We ran rev-vdW-DF2 on the dissociation of adsorbed HF into adsorbed F and H on Mo(110) with 10.7 preadsorbed O atoms per nm² (periodic surface cell of 1.12 square nanometres) (remark: this method missed its lab check on clean surfaces' barriers; the layer rearranges into a lower form than its reference; the layer has a lower arrangement that the search missed) and found that its transition-state energy relative to the separately adsorbed products is 1.94 eV.